cubic cobalt ruthenium silicide CoRu3Si8 [No. 221]; DFT (LDA) (remark: doubtful: the cell and its end members may not have kept one structure); alloy formation enthalpy from the Fm-3m parent compounds CoSi2 and RuSi2: -12.76 meV atom⁻¹